Computed values

Formula  Space group  System  Functional  Remark  Result
zinc-blende aluminium phosphide  F-43m, #216  Co_{Al}, charge -1, 3 unpaired electrons  PBEsol  -  separation between the cobalt atom and each of its 4 nearest phosphorus atoms 2.25 angstrom; Co–P stretching force constant for the 4 nearest P neighbors 5.9 eV/Å²
zinc-blende boron phosphide  -  Co_{B}, charge +1, 1 unpaired electron  PBEsol  rough, as its spin state depends on the k-points  separation between the cobalt atom and each of its 3 nearest phosphorus atoms 2.10 angstrom; Co–P stretching force constant for the 3 nearest P neighbors 12.8 eV/Å²; 4th shortest Co–P interatomic distance 2.10 angstrom; Co–P stretching force constant for the 4th nearest P atom 13.6 eV/Å²